Computed values

| formula | theory | remark | zero-point correction to the energy relative to the free gas (at the transition state for passing through) [eV] |
|---|---|---|---|
| one Ne atom on free-standing monolayer 1H-MoS2 with two neighbouring S vacancies in the upper face | r2SCAN+rVV10 | bonds of the sheet break open; new bonds form within the sheet | 0.042 |